DFT results

1. H_i in a-Sn-Zn-O (Sn:Zn = 1:1): HSE06 (relaxed in HSE06) (remark: a learned potential made the glass; the activation energy is too high, to judge by measurements on In-Ga-Zn oxides) standard deviation over samples of the long-range migration barrier from the deepest site, charge +1 0.12 eV
2. a free-standing (0001) film of 4 cation layers cut from hexagonal (P-3m1) La2O3, indexed on a 3.9 × 3.9 × 6.1 Å cell, 2×2 cell, with 1 × (3 O replaced by 2 N) on each face per 53 Å² cell: r2SCAN+rVV10 (remark: not checked against measurements) interlayer spacing between cation layers 1 and 2 (numbered from the surface, averaged over both faces) 2.984 Å, interlayer spacing between cation layers 2 and 3 (numbered from the surface, averaged over both faces) 3.121 Å
3. orthorhombic ZrSi2 (zirconium disilicide) [Cmcm, orthorhombic], Ni diffusion via vacancies, replacing Zr, paired with a vacancy on the Zr sublattice, axis lengths c < a < b: RPBE on r2SCAN geometries (remark: the same calculation in r2SCAN missed its lab check) diffusion activation energy at constant vacancy concentration 3.14 eV
4. amorphous phase of In-Ga-Zn-O with 10:1:1 cation stoichiometry, O atom (neighbours Zn at 2.06 Å (which has 5 O), In at 2.10 Å (5 O), In at 2.17 Å (6 O), In at 2.19 Å (6 O)), pristine structure from quench run 5, 1 eV line broadening, absolute energy scale set by the measured peak of ZnO: LAK with a full core hole on r2SCAN geometries (remark: not checked against measurements; a learned potential made the glass) absolute height of the 1st of 3 peaks in the oxygen K-edge absorption spectrum 0.95 Mb, cross section at the 2nd of 3 maxima in the O K-edge NEXAFS 0.59 Mb, O K-edge absorption cross section at the 3rd of 3 peaks 0.62 Mb
5. the gas-phase dissociation Ge(hmds)(OH)⁺ → Ge(OH) + hmds⁺ (rearranged), hmds: bis(trimethylsilyl)amido: ωB97M-V//ωB97X-D3(BJ) (remark: not checked against measurements) E_diss at 0 K 1.40 eV
6. organosilicate glass (SiCOH) with CH2 as a quarter of its bridges (modelled as Si32C16O48H32), reaction Si-O + CH3OH → Si-OCH3 + H-O of one molecule with one Si-O bond, at one 1.64 Å bond picked for a low transition state, with the attacked Si bonded to 3 O and 1 C, and the leaving O to 2 Si at an angle of 131° to the bond: PBE0-D3(BJ) on r2SCAN+rVV10 geometries (remark: barely checked against measurements; the glass is a bond-switching model; probably about 0.2 eV too low, to judge by coupled cluster on molecules; the highest of 2 saddles) relative TS energy ΔETS (w.r.t. the gas-phase reactant and guest-free glass) 0.88 eV, ΔE‡ relative to the molecule's lowest minimum beside the bond 1.48 eV
7. TiTaN2 [I41/amd], Cd migration by the vacancy mechanism, an ordered alloy, on N's site, paired with a vacancy of N: RPBE on r2SCAN geometries (remark: the same calculation in r2SCAN missed its lab check) diffusion activation energy at constant vacancy concentration 1.70 eV
8. GaN(10-10), with one F on each top Ga and one H on each top N, reacted MoO2Cl2 (turned into Cl2FMoO2 (with F from the slab, on F and Ga)), θ = 1.01 nm⁻²: r2SCAN on r2SCAN+rVV10 geometries (remark: other products may be lower) change in the vacuum energy level from the adsorbate-free to the adsorbate-covered surface 0.47 eV
9. Si0.5Ge0.5(100)-(2×1), with one Cl on each dimer atom, etch step (*Ge)2(*GeCl)SiCl + Cl(g) → (*Ge)(*GeCl)SiCl2 + *Ge• (Cl• breaking the Si-Ge back bond, from the Si side), at a site where one Si atom starts bonded to Cl at 2.04, Ge at 2.38, Ge at 2.39, Ge at 2.46 Å, 1.22 nm² cell: r2SCAN+rVV10 (remark: one random arrangement of the alloy; the saddle may be that of another motion) Si-Cl separation at the saddle point (bond formed in the reaction) 5.02 Å, silicon-germanium distance in the transition-state geometry, for the bond that breaks 2.39 Å, lower bound for the TS imaginary mode (magnitude) 19 cm-1
10. Ru(0001), with a quarter layer of O in hcp hollows (2×2), band of the scissor of CH2 bonded to C and Zn (one mode per cell) at the reacting site after the step ZnEt2 → ZnEt* + Et*, 1.0 nm² cell: rev-vdW-DF2 (remark: not checked against measurements; the product may have lower forms) infrared band strength per cell for out-of-plane polarisation 0.4 km/mol
11. hydroxylated rutile SnO2(110) with 4.7 on-top OH and 4.7 bridging OH per square nanometre, reaction O-H* + Si2Cl6 → O-Si(SiCl3)Cl2* + HCl (first ligand exchange; SiCl3 = trichlorosilyl), A = 1.29 nm² per surface cell: transition-state theory on r2SCAN+rVV10 (remark: this method missed its lab check on barriers; a barrierless path may exist; sensitive to the slab's thickness) log10(k/s⁻¹) from the adsorbed state at 300 °C 8.3, log10(k/s⁻¹) from the adsorbed state at 400 °C 8.8
12. Ru2Al3 [I4/mmm], Ni migration by the vacancy mechanism, on Ru's site, paired with a vacancy of Ru: PBEsol on r2SCAN geometries (remark: not checked against measurements) solute–vacancy binding energy (positive = attractive) 0.23 eV
13. Mg- and Nb-codoped o-ZrO2 (Pca2₁), Mg at 6.25% and Nb at 12.5% of the cation sublattice, fully relaxed, single Zr26Nb4Mg2O64 SQS: r2SCAN+rVV10 (remark: not checked against measurements) a lattice parameter 5.255 Å, unit-cell parameter b 5.027 Å, lattice parameter c 5.061 Å
14. C [Fd-3m], N on C's site next to Si on C's site, charge 0, Cs symmetry, atom: the defect's N, with 2 C and 1 Si as neighbours: PBEsol at r2SCAN's lattice largest wavenumber from the one-atom partial Hessian (rest of the lattice frozen) 1047 cm-1
15. slab model of the antipolar orthorhombic Pbca ZrO2 (211) surface (free-standing, 5 cation layers), Miller indices referred to a 10.1 × 5.3 × 5.1 Å cell, under -3% biaxial strain, clean surfaces: r2SCAN+rVV10 (remark: not checked against measurements) effective coordination number (ECN) in cation layer 1 from the surface, top and bottom averaged 5.8, effective coordination number (ECN) in cation layer 2 from the surface, top and bottom averaged 6.7, effective coordination number (ECN) in cation layer 3 from the surface, top and bottom averaged 6.7
16. wurtzite AlN [P63mc], Y on Al's site next to a vacancy of Al, charge -1, spin 1, about Cs symmetry, nucleus: Al with 4 N at 1.86 to 1.89 Å, 1.86 Å from the atom with the most spin, mean of 2 alike: DD-PBE0 on HSE06 geometries (remark: the isotropic part lacks core polarization) a_iso(²⁷Al) -14.0 MHz, ²⁷Al dipolar hyperfine coupling b (A∥ = a_iso + 2b) 0.44 MHz
17. O-vacancy defect in an a-Ga-Zn-O film composition of Ga:Zn = 5:1 (atomic), simulation cell of 174 atoms, sample ID 5: HSE06 + transition-state theory with r2SCAN prefactors (remark: a learned potential made the glass; not checked against measurements; corrected for the glass's own relaxation) base-10 logarithm of the defect diffusivity in cm²/s at 100 °C, Fermi energy at the conduction band edge, with trapping at charge 0 -30.8, base-10 logarithm of the defect diffusivity in cm²/s at 200 °C, Fermi energy at the conduction band edge, with trapping at charge 0 -24.4, base-10 logarithm of the defect diffusivity in cm²/s at 300 °C, Fermi energy at the conduction band edge, with trapping at charge 0 -20.2, base-10 logarithm of the defect diffusivity in cm²/s at 400 °C, Fermi energy at the conduction band edge, with trapping at charge 0 -17.3
18. antipolar orthorhombic (Pbca) HfO2 with La on 6.25% of the cation sites and compensating vacancies on 1.56% of the O sites, clamped to the polar phase's (111) plane at +1% biaxial strain, in its own lowest orientation, one quasi-random Hf30La2O63 cell: HSE06 on r2SCAN+rVV10 geometries (remark: not checked against measurements) calculated band gap (counting any defect levels) 5.32 eV
19. hydroxylated anatase TiO2(001), with 4.7 terminal OH per nm², C atom (in C3H6O; bonded to 3 H and C; one of 2 alike) of reacted acetone (turned into C3H7O2 (with OH from the slab, on Ti)), coverage 0.78 per nm²: r2SCAN ΔSCF on r2SCAN+rVV10 geometries (remark: not checked against measurements; the real surface's full reconstruction is left out; other products may be lower) C 1s CLS referenced to C bonded to 3 H and C in the free acetone molecule -1.00 eV, initial-state part of the C 1s shift (relative to C bonded to 3 H and C in gaseous acetone) 0.25 eV, final-state (screening) part of the C 1s shift (relative to C bonded to 3 H and C in gaseous acetone) -1.25 eV
20. ZnSe (F-43m) with 6.25% of the Zn atoms replaced by Na (1.4×10²¹ cm⁻³), neutral dopants in a periodic supercell, undoped r2SCAN lattice parameters, without SOC: HSE06 on r2SCAN geometries (remark: not checked against measurements) rms hole–defect scattering matrix element of the dopant multiplied by supercell volume Ω, for q = 0.78 Å⁻¹ at 0.21 eV from the valence band maximum 54 eV Å³
21. zinc-blende GaP [F-43m], interstitial As, charge -1: HSE (remark: from a small supercell, whose images affect the defect strongly) on-site IFC of As (softest axis) 6.9 eV/Å², on-site IFC of As (intermediate axis) 12.2 eV/Å², on-site force constant of As along the stiffest direction 18.9 eV/Å²
22. (101) face of α-cristobalite SiO2 carrying 4.9 Si-CH3 per nm², etch step (*O)3Si(CH3) + HF(g) + NH3(g) → (*O)3SiF + CH4(g) + NH3(g) (HF replacing CH3, with NH3 as the proton's relay), simulation cell of 1.63 nm²: transition-state theory on HSE06-D3(BJ)//r2SCAN+rVV10 with a ωB97M-V cluster correction (remark: r2SCAN+rVV10 missed its lab check on barriers) log10(k/s⁻¹) for barrier crossing from the adsorbed state at 25 °C -15.3, log10(k/s⁻¹) for barrier crossing from the adsorbed state at 250 °C -3.6, log10(k/s⁻¹) for barrier crossing from the adsorbed state at 600 °C 2.6
23. gaseous P(SiMe3)Cl2, name: dichloro(trimethylsilyl)phosphine: r2SCAN-D4//ωB97X-D3(BJ) (remark: not checked against measurements) vertical ionisation energy (VIE) 8.42 eV, adiabatic IE 7.88 eV, EA (adiabatic) 1.42 eV, E(neutral) − E(anion) at the anion's equilibrium geometry 3.17 eV
24. HfO2 [Pca21], Al on Hf's site next to N on O's site, charge +1, at a 3-fold site of O, C1 symmetry, local vibrational mode: the only one, mainly a stretch of O-N: r²SCAN (remark: its lab check passed, but had no case like this) harmonic wavenumber 919 cm-1, harmonic LVM frequency (defect nitrogen as ¹⁵N instead of ¹⁴N) 904 cm-1, harmonic LVM frequency with one ¹⁶O located 1.43 Å from the defect N replaced by ¹⁸O 894 cm-1
25. Mn in place of Ti paired with a vacancy of O at the head-to-tail 90° domain wall on (101) in tetragonal PbTiO3, Q = 0 e, positions (0.5, 0.5, 0.5) and (0.5, 0.5, 0) relative to the paraelectric parent cell, defect density 1 per 89 Å² of wall: r2SCAN on r2SCAN+rVV10 geometries (remark: not checked against measurements; a lower bound) ΔE_barrier for the DW to pass the defect, overall, easier direction 0.375 eV, overall migration barrier of the domain wall past the defect in the harder direction 0.408 eV, DW migration barrier, defect-free, same wall area 0.047 eV
26. monolayer of Al2S2Se adopting the α-In2Se3 structure, layer sequence S–Al–Se–Al–S from top to bottom, in a form that is polar, but stacked as AbBaC, on its own relaxed lattice: DFT-LDA (remark: not checked against measurements) energy relative to the polar form -9.35 meV per 5-atom cell
27. gas-phase reaction between SiCl4 and GeH2 yielding the insertion product GeH2ClSiCl3: ωB97X-D3(BJ) q_Hirshfeld(Si) in the product 0.26 e, q_Hirshfeld(Ge) in the product 0.25 e
28. periclase (magnesium monoxide), F substituting for O complexed with N substituting for O, q = +1, S = 1/2, approximately C2 symmetry: DD-PBE0 on HSE06 geometries total spin population on the F atoms 0.00 electrons, total spin population on the Mg atoms 0.07 electrons, total spin population on the N atoms 0.80 electrons, total spin population on the O atoms 0.13 electrons
29. Al(111) clean surface, reaction C5H5* → C5H4* + H* (ligand's decomposition on a metal; following CpH → C5H5* + H), A = 1.10 nm² per surface cell: rev-vdW-DF2//r2SCAN+rVV10 (remark: a lower path may exist) barrier height 2.01 eV, activation energy for the back reaction 1.12 eV
30. initially bare Ge(100), with buckled dimers (p(2×2)), then modified (added F: 4.7 per nm²), recoil ejection of GeF from the surface, kick along the outward normal to the group GeF as a whole, which has 3 Ge-Ge bonds to the surface and whose Ge lies 1.64 Å below the highest atom, 1.28 nm² cell at 0 K: r²SCAN (remark: Bader's method divides the host's own bonds unreliably) Bader charge on the kicked Ge atom before the kick 0.65 e, average QTAIM charge of the Ge atoms directly bonded to it before the impulse 0.20 e
31. amorphous phase of In-Ga-Zn-O with 2:3:1 cation stoichiometry, Ga atom (neighbours O at 1.80, 1.89 and 1.92 Å; H at 1.59 and 2.01 Å; nearest metal Ga at 2.91 Å; 1.59 Å from the defect) at an O vacancy holding two H (charge 0; as two H on metals; the missing O was bonded to 2 In and 1 Ga; nearest metals Ga at 1.8 Å, In at 2.1 Å, In at 2.5 Å, Ga at 3.0 Å and Zn at 3.0 Å): HSE06 on r2SCAN geometries (remark: such values missed their lab check; a learned potential made the glass) C_Q(⁷¹Ga) 17.1 MHz, EFG tensor asymmetry 0.75
32. bare β-Si3N4(0001), C atom (bonded to H, O and 2 C; one of 4 alike) of intact adsorbed Ti(OiPr)4, coverage 0.67 per nm²: r2SCAN+rVV10 (remark: the surface is metastable, as it has a lower form) r(C-H) 1.09 Å, r(C-O) 1.43 Å, C–C bond length 1.52 Å, vertical offset Δz from the highest non-H atom of the pre-adsorption surface 3.0 Å